Simulation summary

[PBE+D3(BJ)] TiReS3Se [P3m1]: cell volume per atom = 18.4 A^3/atom
[HSE06@PBE] GeSiO4 [Cmmm], +1% (100) biaxial strain: calculated lowest direct bandgap = 4.743 eV
[HSEsol] ScInAl4N6 [Cm]: calculated band gap = 4.13 eV
[HSE06@PBE] SiGe [Cm], -1.6% biaxial strain in the (001) plane: calculated band gap = 0.96 eV [lab value: Si0.5Ge0.5 (alloy, amorphous): optical gap 1.43 eV (film, hydrogenated a-Si,Ge:H, about 50 at.% Ge, magnetron sputtered, Tauc plot)]
[EAM (force field)] FeCo6Pt7 [P4/mmm], biaxially strained by -1.5% in the (001) plane, cell otherwise fixed: ΔE vs. the undeformed cell = 9.261 meV per atom, average in-plane stress (σ_xx + σ_yy)/2 (tensile > 0) = -7.847 GPa
[Tersoff (force field)] Ge3Si5 [Amm2], +1.5% (001) biaxial strain: wavenumber of the lowest-lying optical phonon at the Brillouin zone centre (negative if imaginary) = 123.4 cm⁻¹
[vdW-DF] InAlSe3 [C2/m]: calculated band gap = 0.19 eV
[DFT-LDA] Al2CO [P-6m2]: unit cell dimension a = 3.417 Å, lattice constant c = 4.025 Å, ρ_calc = 3.344 g/cm^3, mean nearest-neighbour distance = 1.973 Å [lab value: Al2CO (wurtzite type, P63mc): density 3.09 g/cm³ (X-ray density, x-ray diffraction)]
[DFT-LDA] InScAsCl [R3m]: directional harmonic mean hole mass ⟨1/m_h*⟩⁻¹ = 1.160 m_e
[PET-OMat-S (machine-learned potential)] NiPd [P-6m2]: arithmetic mean of the Voigt and Reuss shear moduli = 55.04 GPa, polycrystalline Young's modulus (Hill) = 149.7 GPa, C11 = 258.7 GPa, C12 = 142.6 GPa, C13 = 130.2 GPa, C33 = 286.3 GPa
[MACE-MPA-0 (machine-learned potential)] KCrSe2 [R-3m], +0.5% (0001) biaxial strain: ΔE vs. the undeformed cell = 0.362 meV per atom, average in-plane stress (σ_xx + σ_yy)/2 (tensile > 0) = 0.484 GPa
[r2SCAN+D3(BJ)] Bi2Te [P4/nmm], at 2 GPa: density of states N(E) averaged over approximately E_F ± 0.2 eV = 0.521 states/eV per atom
[DFT (PBEsol)] Ge7C3 [Imm2]: ΔE_f = 0.45 eV per atom
[GW (G₀W₀@PBEsol)] 4H-SiC [P63mc], -1.5% biaxial strain in the (10-10) plane: calculated band gap = 3.01 eV [lab value: unstrained SiC (4H, P63mc): band gap 3.26 eV (indirect)]
[DFT (PBE)] Pb2ZrTiO6 [I4mm], +1% uniaxial deformation along [100]: cell volume per atom = 14.0 A^3/atom
[GLLB-SC] SnSiSe2F2 [Pmn21]: directional harmonic mean hole mass ⟨1/m_h*⟩⁻¹ = 1.213 m_e
[DFT (PBEsol)] In2GeSiO7 [Cm]: cell volume per atom = 12.4 A^3/atom
[TPSS] Ni3In3Sb2 [Pmm2] (remark: doubtful: it includes the strain energy of another functional's geometry): ΔE_f = 0.10 eV per atom
[LAK] NaLaZr2O6 [Pmma], Pmma-ordered, unlike-pair fraction 33% (remark: doubtful: it includes the strain energy of another functional's geometry): ΔE relative to the Imm2 configuration = -28.85 meV per atom
[DFT (PBEsol)] AlTaO4 [C2/m]: min. NN distance for Al = 1.821 Å
[DFT-LDA] CoGe2 [Cmce], at a pressure of 4 GPa: calculated band gap = 0.00 eV [lab value: CoGe2 (phase not stated) at ambient pressure: band gap 0 eV (metallic, no gap)]
[EAM (force field)] Co3NiCu4 [C2], -0.5% (100) biaxial strain: cell volume per atom = 11.3 A^3/atom
[rVV10] GeSi3C3Sn [P3m1]: cell volume per atom = 14.7 A^3/atom
[DFT (PBE)] Ni2GeSi [Pmn21], -1.2% uniaxial deformation along [100]: unit cell dimension a = 3.361 Å, cell length b = 5.365 Å, lattice constant c = 5.746 Å, ρ_calc = 6.991 g/cm^3, mean nearest-neighbour distance = 2.323 Å, shortest Ni–neighbor distance in the first coordination shell = 2.279 Å